DFT results

1. (2×1) Si(100) with one fluorine atom chemisorbed on each atom of the surface dimers, etch step (*Ge)2(*SiF)SiF + HF(g) → (*Ge)(*SiF)SiF2 + *GeH (HF breaking the Si-Ge back bond; Ge in place of two of the site's Si neighbours), 1.18 nm² supercell: r²SCAN+rVV10 difference in outward supercell dipole between the transition state and the starting surface (TS minus surface) 0.08 e Å, Hirshfeld atomic charge q(Ge) of the reacting atom at the TS -0.07 e, Hirshfeld atomic charge q(Si) of the reacting atom at the TS 0.26 e, Hirshfeld atomic charge q(F) of the reacting atom at the TS -0.05 e, Hirshfeld atomic charge q(H) of the reacting atom at the TS 0.11 e, outward dipole moment of the cell with the products adsorbed, relative to the unreacted surface -0.03 e Å
2. (101) surface of α-cristobalite SiO2 with a single-silanol density of 4.9 nm⁻², etch step (*O)3Sn(OH) + HF(g) → (*O)3SnF + H2O(g) (HF replacing OH; Sn in place of the reacting Si atom), 1.63 nm² supercell: r²SCAN+rVV10 change in supercell dipole along the outward surface normal, from the pre-reaction surface to the post-reaction surface free of gaseous products -0.01 e Å
3. H-terminated Ge(110) (one H per surface Ge atom), etch step (*Ge)(*GeH)2GeF + H2O(g) → (*Ge)(*GeH)GeF(OH) + *GeH2 (H2O breaking the Ge-Ge chain bond), 1.36 nm² supercell: r²SCAN+rVV10 difference in outward supercell dipole between the transition state and the starting surface (TS minus surface) 0.10 e Å, Hirshfeld atomic charge q(O) of the reacting atom at the TS -0.20 e, Hirshfeld atomic charge q(H) of the reacting atom at the TS 0.03 e, outward dipole moment of the cell with the products adsorbed, relative to the unreacted surface 0.10 e Å